Within r2SCAN+rVV10 with HSE06 band edges, oxygen replacing antimony (O<sub>Sb</sub>) in Ca<sub>6</sub>Sb<sub>2</sub>AsP (space group P2<sub>1</sub>/c) is found to have a number of unpaired electrons per defect of charge +1 of 0.00, a number of unpaired electrons per defect of charge 0 of 1 and a number of unpaired electrons per defect of charge -1 of 0.00.

Na on Sr's site in rock-salt SrTe (space group Fm-3m) (in the growth that favours it most) was studied in r2SCAN+rVV10 with HSE06 band edges (remark: further charges may be stable), where its ΔE<sub>f</sub>(q = +1) with the Fermi energy at the VBM equals 1.59 eV, its ΔE<sub>f</sub>(q = 0) with the Fermi energy at the VBM equals 0.94 eV and its ΔE<sub>f</sub>(q = -1) with the Fermi energy at the VBM equals 1.16 eV.

A neutral sulfur vacancy (V<sub>S</sub>) in LaCuOS (space group P4/nmm) (S-rich) was studied in r2SCAN meta-GGA, where its E<sub>f</sub> equals 3.06 eV.

Within r2SCAN with HSE06 band edges, nitrogen replacing oxygen (N<sub>O</sub>) in InGeO<sub>3</sub> (space group P-31m) is found to have a (1−/0) CTL above the VBM of 1.74 eV and a (1−/0) CTL below the CBM of 1.00 eV.